Computed values

At the LDA level, Zn2C [P63/mmc, no. 194] shows a N(E) within ~0.2 eV of EF of 0.345 states/eV per atom.
According to LDA, Mg3ZrIr4 [Im-3m, no. 229] has a N(E) within ~0.2 eV of EF of 0.312 states/eV per atom.
At the mBEEF level, Ni2In3 [P-3m1, no. 164] (uniaxial strain ε = +0.8% along [11-20]) shows a N(E) within ~0.2 eV of EF of 0.316 states/eV per atom.
According to GFN1-xTB (tight binding), Ge3Si2C [P3m1, no. 156] (+1.6% biaxial strain parallel to (11-20)) has a N(E) within ~0.2 eV of EF of 0.141 states/eV per atom, a strain energy of 2.391 meV per atom and an avg. in-plane stress (+ = tension) of 1.102 GPa.
According to r2SCAN, Rb2PdF5 [P4/mmm, no. 123] ((100) in-plane biaxial strain of +2.4%, no out-of-plane cell relaxation) has a N(E) within ~0.2 eV of EF of 0.073 states/eV per atom, a strain energy of 5.701 meV per atom and an avg. in-plane stress (+ = tension) of 1.839 GPa.
According to HSE06, Hf2Mo [Cmcm] (+2% uniaxial strain along [010]) has a N(E) within ~0.2 eV of EF of 0.789 states/eV per atom, a strain energy of 4.054 meV per atom and a σ_uniaxial (tensile > 0) of 3.320 GPa.
At the PBEsol level, SiGe [P63/mmc] shows a N(E) within ~0.2 eV of EF of 0.341 states/eV per atom, a ⟨vF⟩ of 11.73 10⁵ m/s and an energy difference ΔE with respect to the zincblende phase of 260.1 meV per atom.
At the r2SCAN level, SrMgCuSi2 [I-4m2, no. 119] (at the lattice parameters of SrMgAuSi2) shows a N(E) within ~0.2 eV of EF of 0.230 states/eV per atom, a directionally averaged bare plasma frequency of 4.230 eV, an in-plane Drude plasma frequency of 4.382 eV, a c-axis unscreened plasma energy of 3.906 eV, a direction-averaged ρλ of 21.77 10⁻¹⁶ Ω m² and a ρ0λ within the basal plane of 21.19 10⁻¹⁶ Ω m².
According to HSE06, Ge7C [Amm2] (-1.6% biaxial strain in the (001) plane) has a N(E) within ~0.2 eV of EF of 0.043 states/eV per atom, a strain energy of 5.154 meV per atom and an avg. in-plane stress (+ = tension) of -2.689 GPa.
At the PBEsol level, YNbP2 [R-3m, no. 166] (at the lattice parameters of YHfP2) shows a N(E) within ~0.2 eV of EF of 0.405 states/eV per atom, a ⟨vF⟩ of 4.175 10⁵ m/s, a directionally averaged bare plasma frequency of 3.327 eV, an in-plane Drude plasma frequency of 3.480 eV, a c-axis unscreened plasma energy of 2.997 eV and a direction-averaged ρλ of 20.02 10⁻¹⁶ Ω m².
According to MVS, Sn2Cd2Se3Te [Pm, no. 6] (at the lattice parameters of Zn2Cd2Se3Te) has a N(E) within ~0.2 eV of EF of 0.036 states/eV per atom.
According to r2SCAN+rVV10, Ag2CdPbO4 [I-42m, no. 121] has a N(E) within ~0.2 eV of EF of 0.310 states/eV per atom.
At the rev-vdW-DF2 level, IrPdCuGa [F-43m, no. 216] ((001) in-plane biaxial strain of +2%, no out-of-plane cell relaxation) shows a N(E) within ~0.2 eV of EF of 0.360 states/eV per atom, a ⟨vF⟩ of 5.549 10⁵ m/s, a strain energy of 13.76 meV per atom and an avg. in-plane stress (+ = tension) of 7.482 GPa.
At the LDA level, Au3AsSe4 [P-43m, no. 215] (at the lattice parameters of Ag3AsSe4) shows a N(E) within ~0.2 eV of EF of 0.611 states/eV per atom.
According to r2SCAN, ZrCuSn [P63mc, no. 186] (+1% biaxial strain parallel to (0001)) has a N(E) within ~0.2 eV of EF of 0.325 states/eV per atom, a strain energy of 2.589 meV per atom and an avg. in-plane stress (+ = tension) of 2.272 GPa.
According to HSEsol, PtIn2 [Fm-3m] has a N(E) within ~0.2 eV of EF of 0.322 states/eV per atom and a ⟨vF⟩ of 13.48 10⁵ m/s.